* interstitial H2 molecule in InGaZnO4 (amorphous), averaged over sites bordering voids: HISS + transition-state theory with r2SCAN prefactors (remark: a learned potential made the glass; not checked against measurements) log10 of the lowest-energy-barrier H2 hop rate per second at 100 °C (charge 0) -1.0, log10 of the lowest-energy-barrier H2 hop rate per second at 250 °C (charge 0) 2.9, log10 of the lowest-energy-barrier H2 hop rate per second at 400 °C (charge 0) 5.0
* TiN(100) slab, initially bare, with O surface coverage of 22.4 atoms per square nanometre, reaction O(g) → O(surface), A = 0.71 nm² per surface cell: RPBE//r2SCAN+rVV10 (remark: not checked against measurements; a rebuilt layer, which a real surface needn't reach; the slab may be too thin) cumulative average reaction energy up to this coverage, starting from zero -5.47 eV
* an adlayer of NO on Si-terminated Mo5Si3(110), 1.01 nm² cell: optB88-vdW//rev-vdW-DF2 (remark: not checked against measurements; at best metastable in rev-vdW-DF2; lies above a mixture of thinner and denser layers in rev-vdW-DF2) ΔE_ads per adsorbate (mean, 8.0 nm^-2, negative = exothermic) -1.97 eV
* second intermediate in the aqueous cleavage of the Sn-O bond of Sn(OH)3-OSn(OH)3 (a cluster model of SnO2) by HF2⁻ with NH4⁺, 3 further explicit waters, etchant at 1 mol/L, its parts already together, a path on which the metal first binds the new group; at this point: with the bond whole and a new group other than water on the metal: ωB97M-V/SMD//B3LYP-D4 bond order (Wiberg) of the Sn–O linkage to the departing fragment 0.41, intrinsic atomic orbital partial charge on the central tin atom 2.01 e, IAO charge q(O) of the leaving atom -0.86 e
* pristine Ir(111), C atom (bonded to O and Co, and to 3 Ir of the surface) of intact adsorbed CoCp(CO)2, adsorbed at an areal density of 0.98/nm²: r2SCAN on r2SCAN+rVV10 geometries (remark: partly dissociated, with a bond stretched by over 18%; at best metastable, as a reacted form is lower) ground-state Bader charge of C 0.50 e, C Bader charge (core-hole state, incl. hole charge) -0.22 e, increase in the adsorbate's Bader electron population with the core hole (an overestimate of the charge transfer) 1.12
* TiF4 adsorbed on bare CoSi2(111), ending in a Si-Co-Si trilayer, coverage 0.91 per nm², intact: r2SCAN+rVV10 Bader charge on the adsorbate (net, positive for electron loss) -0.86 e, adsorbate-induced work-function shift, Δφ 0.09 eV
* a free-standing (111) film of 5 cation layers cut from polar orthorhombic (Pca21) HfO2, polar axis c, 1×2 cell, with 1 × (O²⁻ added on the positive face and O²⁻ taken off on the negative face) per 90 Å² cell: r2SCAN+rVV10 (remark: not checked against measurements) effective coordination number (ECoN) of cation layer 1 from the positive polar face 5.7, effective coordination number (ECoN) of cation layer 2 from the positive polar face 6.8, effective coordination number (ECoN) of cation layer 3 from the positive polar face 6.8, effective coordination number (ECoN) of cation layer 4 from the positive polar face 6.8, effective coordination number (ECoN) of cation layer 5 from the positive polar face 5.6
* amorphous oxide of In and Zn in the atomic ratio 5:1, O atom (neighbours Zn at 1.99 Å (which has 4 O), In at 2.15 Å (6 O), In at 2.20 Å (5 O), In at 2.31 Å (6 O); 2.74 Å from the defect) at an O vacancy holding two H (charge +1; as two H on metals; the missing O was bonded to 4 In and 1 Zn; nearest metals Zn at 1.9 Å, In at 2.4 Å, In at 2.6 Å, In at 2.8 Å and In at 2.8 Å): HSE06 on r2SCAN geometries (remark: a learned potential made the glass; the structure isn't a minimum in HSE06; this form is never the stable one in HSE06) contact hyperfine parameter for O-17 -11.1 MHz, ¹⁷O hyperfine tensor eigenvalue closest to zero -1.9 MHz, intermediate-magnitude ¹⁷O A-tensor principal component -2.0 MHz, ¹⁷O hyperfine principal value (largest in magnitude) -29.5 MHz
* aqueous half-reaction [VF(H2O)5]²⁺ + e⁻ ⇌ [VF(H2O)5]⁺: r2SCAN-D4/SMD//B3LYP-D4 with no outer waters and a literature proton hydration energy (remark: the same calculation in ωB97M-V/SMD missed its lab check; the method's mean absolute error on like measurements is 0.26 V) E°_red (vs. SHE) -0.41 V
* Cl⁻ production by DEA to gas-phase PtOCl with PtO as the neutral fragment: PBE0-D3(BJ)//ωB97X-D3(BJ) (remark: not checked against measurements; a ground state's spin is unsure) thermochemical threshold Eth(0 K) -0.14 eV
* the gas-phase reaction TaI2 → TaI + I: ωB97M-V//PBE0-D3(BJ) (remark: a ground state's spin is unsure; spin-orbit coupling is treated only roughly) bond dissociation enthalpy (BDE) at 298 K 361.9 kJ/mol, ΔG (298 K, 1 bar) 326 kJ/mol, ΔG (500 K, 1 bar) 300 kJ/mol, ΔG (700 K, 1 bar) 274 kJ/mol
* Ge–Ge bond scission in the Ge model cluster Ge(GeH3)F2–GeH3 by F⁻(aq), extra explicit waters: 3, etchant: 1 M, mechanism: associative: PBE0-D3(BJ)/SMD//B3LYP-D4 (remark: this method missed its lab check; the change with temperature is unreliable; B3LYP-D4 and ωB97M-V disagree, so the saddle may be misplaced; ωB97M-V's barriers for Ge and SiGe are far above those from measured etch rates) common logarithm of the transition-state theory (TST) rate per bond per second in 1 molar etchant at 80 °C -8.4
* Co/Rh(111) (single adatom): PBEsol dTS(ad–Rh), shortest, lowest-barrier hop 2.27 angstrom, height above the topmost atom of the clean surface at the saddle point of the lowest-barrier hop 1.76 angstrom, q_Bader at the saddle point of the easiest hop 0.31 e, absolute Hirshfeld spin moment of the adatom at the saddle point of the easiest hop 2.16 μB
* SnO2 (P42/mnm) with a substitutional titanium concentration of 1.1×10²¹ cm⁻³ (4.17% of the tin positions), periodically repeated neutral dopants, lattice constants fixed at the undoped r2SCAN values, no SOC: TASK on r2SCAN geometries (remark: not checked against measurements) doping-induced valence band edge shift (aligned at the host cores) 0.038 eV, unfolded spectral weight of the valence band maximum 99 %, atom-projected weight of Ti at the valence band edge EV 0.0 %, energy shift of the bottom of the conduction band on doping, with the cores of the host atoms lined up 0.144 eV, fraction of spectral weight preserved at the conduction band edge 95 %, titanium character of the conduction band edge 0.6 %
* O⁻ production by DEA to gas-phase ReO3 with ReO2 as the neutral fragment: ωB97M-V//ωB97X-D3(BJ) (remark: not checked against measurements) thermochemical threshold Eth(0 K) 4.90 eV
* breaking of the germanium–germanium bond in GeH2(GeH3)-GeH3 (a molecular model of germanium) by H3PO4-assisted reaction with liquid water, 1 M etchant, +3 explicit H2O, direct reaction, no adduct formed: ωB97M-V/SMD//B3LYP-D4 (remark: this method missed its lab check; ωB97M-V's barriers for Ge and SiGe are far above those from measured etch rates) gas-phase electronic contribution to ΔG‡ at 25 °C 131.7 kJ/mol, implicit solvation contribution to the free energy barrier at 25 °C -7.8 kJ/mol, ZPE part of the Gibbs barrier (25 °C) -1.3 kJ/mol, thermal enthalpy contribution to ΔG‡ at 25 °C 0.1 kJ/mol, entropy correction (-TΔS) to the Gibbs activation energy at 25 °C 55.4 kJ/mol
* 2-atom Pd cluster on bare β-Mo2N(001), best structure from the search, no reaction with the substrate: PBEsol (remark: the same calculation in r2SCAN+rVV10 missed its lab check; rests on an intact structure that is metastable against reacting with the surface) Eb/n relative to isolated adatoms (positive = attractive) -0.46 eV, binding energy of one atom to the rest of the adsorbed cluster, relative to an isolated adatom (positive if bound) -0.92 eV, formation energy per atom relative to the bulk metal 0.44 eV, binding energy per atom relative to free atoms (positive = bound) 4.01 eV
* zb-Al0.75Sc0.25N:Si with Si on 6.25% of cation sites and compensating cation vacancies on 2.08%, zero external stress, random alloy modelled by one Al32Sc12Si3N48 SQS: HSE06 on r2SCAN+rVV10 geometries (remark: this method missed its lab check) calculated electronic band gap (counting any defect levels) 3.03 eV
* a-SiO2 (4.1 OH/nm²), tetrakis(dimethylamido)hafnium adsorbed on a full inhibitor layer of acetic acid (bound by AcOH + OH* → C2H3O2* + H2O; 3.4 per nm²), 10 Pa gas pressure, 1.45 nm² cell: transition-state theory on rev-vdW-DF2//r2SCAN+rVV10 (remark: not checked against measurements; one patch of a glass that a learned potential made; the slab has a lower form; with estimated vibrations) log10(equilibrium coverage) of the molecularly adsorbed species at 250 °C, as a fraction of sites and with reactions neglected -11.3
* gas-phase electron-impact dissociative ionization TaH2F + e⁻ → F⁺ + TaH2 + 2e⁻: ωB97M-V//ωB97X-D3(BJ) (remark: not checked against measurements; a ground state's spin is unsure) thermochemical threshold Eth(0 K) 24.33 eV
* β-trisilicon tetranitride, As_N, charge -3, spin 1/2, on the N site with 3 Si at a mean 1.74 Å, about C1 symmetry, nucleus: Si with 3 N at 1.86 to 1.88 Å, 2.67 Å from the atom with the most spin: r2SCAN on HSE06 geometries (remark: this charge is never the stable one) net unpaired spin inside the atomic Voronoi polyhedron 0.114 electrons
* sinoite (disilicon dinitride oxide), Ta_i: HSE06 (remark: a lower state may be missing; spin-orbit coupling matters here, and is left out; less sure for a partly filled d or f shell; a charge may not be stable; the host's gap may be too narrow; this method missed its lab check) (2+/1+) level relative to the valence band maximum 3.52 eV, (2+/1+) level's depth below the conduction band minimum 3.08 eV, (1+/0) level relative to the valence band maximum 3.55 eV, (1+/0) level's depth below the conduction band minimum 3.05 eV
* isolated neutral Sb–Cs atom pair, lowest state identified, spin-unrestricted SCF: scalar-relativistic PBE0 (remark: unlike r2SCAN's) net number of unpaired spins at a separation of 0.6 Å 2, net number of unpaired spins at a separation of 0.9 Å 2
* the reaction TaCl5* + AlH2* → TaCl4* + AlH2Cl* on Al-terminated Al3Ta(110): harmonic transition-state theory on rev-vdW-DF2 (remark: this method missed its lab check on barriers; the program warned about an electronic state) log10 of the reverse reaction rate per site in s⁻¹ at unit coverages and 300 °C -1.2
* BN (space group F-43m), interstitial B, charge 0, spin 1/2, about C2v symmetry: HSE06 combined contribution of all boron atoms to the net spin magnetisation 0.41 electrons, combined contribution of all nitrogen atoms to the net spin magnetisation 0.59 electrons
* Si (elemental silicon) (space group Fd-3m), Pt substituting for Si at the 90° Shockley partial, Burgers vector 1/6⟨112⟩, line along ⟨110⟩, glide plane (111), core structure: glide set, with the double-period reconstruction, one defect per 15.4 Å of line: HSE06 on r2SCAN geometries (remark: the same calculation in r2SCAN missed its lab check) Eb to the dislocation (q = 0, Eb > 0 attractive) 1.20 eV, Eb to the dislocation (q = -1, Eb > 0 attractive) 1.25 eV
* perovskite SrTiO3 with 1 Y for Ti and 1 interstitial H in 8 formula units, lowest arrangement found, stress-free, space group P1, pseudocubic axes a ≤ b ≤ c, single domain at 0 K and fixed strain: PBEsol (remark: the same calculation in r2SCAN+rVV10 missed its lab check; the cell is polar, so this may be a frozen ferroelectric's response; omits the quantum motion that keeps real SrTiO3 non-polar) mean static relative permittivity 60.6, static k-value in the a direction 65.5, static permittivity εb 79.9, c-axis static κ 36.4
* Mo(CO)6 adsorbed on the Si-terminated Mo3Si(110) surface: r2SCAN+rVV10//rev-vdW-DF2 (remark: the same calculation in rev-vdW-DF2 missed its lab check) ΔE_ads (negative for stable adsorption) -0.51 eV, formation energy ΔEf with respect to solid molybdenum and gaseous CH4, H2O and H2 12.65 eV
* an O vacancy near the interface of amorphous Al2O3 on amorphous InGa3Zn2O8, 3.2 Å into the amorphous Al2O3 from interface 1, at a site bonded to 4 Al: HSE06 (remark: one site in one model; a lower structure may be missing; this method missed its lab check) effective correlation energy U_eff at charge state +1 -0.37 eV
* gaseous ZrCl2(NEtMe)⁻, singlet, anion of: dichloro(ethylmethylamido)zirconium: r2SCAN-D4//ωB97X-D3(BJ) singlet–triplet electronic energy gap (ET − ES) 0.00 eV
* bare Ru(0001), (cyclopentadienyl)tris(dimethylamido)hafnium adsorbed on a full inhibitor layer of ethanol (bound by EtOH → C2H5O* + ½ H2; 5.7 per nm²), less one molecule per cell,, 1.57 nm² cell: transition-state theory on optB88-vdW//r2SCAN+rVV10 (remark: not checked against measurements; with estimated vibrations) log10 k_des (k_des in s⁻¹) for desorption of the intact molecule at 150 °C 10.2, log10 k_des (k_des in s⁻¹) for desorption of the intact molecule at 250 °C 11.9, log10 k_des (k_des in s⁻¹) for desorption of the intact molecule at 350 °C 13.1
* the gas-phase dissociative ionization e⁻ + GaMe(O2CH) → Ga(O2CH) + CH3⁺ + 2 e⁻: PBE0-D3(BJ)//ωB97X-D3(BJ) (remark: not checked against measurements) thermochemical threshold Eth(0 K) 11.07 eV